DFT results

monoclinic ordered In<sub>0.25</sub>Al<sub>0.75</sub>N in Pm, +2% (010) biaxial strain / DD-RSH-CAM / computed smallest direct gap 3.473 eV
monoclinic KSeO<sub>2</sub>F in P2<sub>1</sub>/m, +0.8% [100] uniaxial strain / OFR2 / computed smallest direct gap 3.240 eV
MgHgSe2 in I-42d / HSE / computed smallest direct gap 1.642 eV
K2NiF4-type Ca2SiO4 in I4/mmm / WC / computed smallest direct gap 5.050 eV